| crystal | space group | case | method | remark | result |
|---|---|---|---|---|---|
| CuPTe₂ | R3̄m | - | PET-OMat-S (machine-learned potential) | - | energy of formation 0.1 eV/atom |
| ZnCu<sub>2</sub>SnO<sub>4</sub> | P4mm | - | rev-vdW-DF2 | - | volume 14 Å³/atom |
| antiperovskite Sc<sub>3</sub>InN | - | - | PBE | - | energy of formation -1.1 eV/atom |
| HgZn<sub>7</sub>Te<sub>8</sub> | Pm | +3% biaxial strain parallel to (010) | PBEsol | - | mean electron mass 0.05 m_e |
| Ga<sub>3</sub>LuO<sub>6</sub> | Cm | - | PBE | - | energy of formation -2.2 eV/atom |
| CaSeO<sub>4</sub> | F-43m | - | revPBE+D3(BJ) | - | lowest optical phonon at the zone centre (negative if imaginary) -239.9 cm⁻¹ |
| In<sub>2</sub>TeS | Fmmm | -1.6% biaxial strain parallel to (001) | LDA | - | calculated band gap 0.0 eV |
| In<sub>2</sub>GaAlO<sub>6</sub> | Cm | +4.5% [100]/[010] shear strain | optB88-vdW | doubtful | hole mass (harmonic mean over directions) 2.578 m_e |